Within DFT-r2SCAN, Fe3Co4Al (space group P4/mmm) is found to have an elastic constant (C11) of 387 GPa, an elastic constant (C12) of 78.1 GPa, an elastic constant (C13) of 147 GPa, an elastic constant (C33) of 310 GPa, an elastic constant (C44) of 156 GPa and an elastic constant (C66) of 85.2 GPa.
CaLaMgAl (space group F-43m) was studied in DFT-r2SCAN, where its reflectance (450 nm) equals 68 %, its reflectance (550 nm) equals 64 %, its reflectance (633 nm) equals 59 % and its reflectance (650 nm) equals 58 %.
Within DFT-r2SCAN, Ba2Mg4AgSn3 (space group P-4m2) is found to have a states at the Fermi level of 0.39 per eV per atom.
Li6Gd(BO3)3 (space group P2_1/c) was studied in DFT-HSE06, where its theoretical band gap equals 6.45 eV.
NaSr3CoO6 (space group R-3c) was studied in r2SCAN+U shifted to the HSE06 gap, where its refractive index at 589 nm (across c) equals 2.84 and its refractive index at 589 nm (along c) equals 2.87.
Within r2SCAN+rVV10, Tl2BaTcBr8 (space group P2/m) is found to have a sizes of spin moments (with spin-orbit coupling, Tc) of 2.06 μB.
Within r2SCAN+rVV10 shifted to the HSE06 gap, Na3YbCl6 (space group R3) is found to have an onset of direct absorption at 1 per μm of 3.74 eV, a theoretical onset above band gap of 0.04 eV, an onset of direct absorption at 10 per μm of 3.92 eV, a direct absorption at 589 nm of 0.00 per μm and an efficiency of an ideal solar cell 0.5 μm thick by direct absorption of 0.4 %.
Within DFT-r2SCAN, MgPd (space group P4/mmm) is found to have a quadrupole coupling size (Pd) of 17.7 MHz and a highest NQR line (Pd) of 5.30 MHz.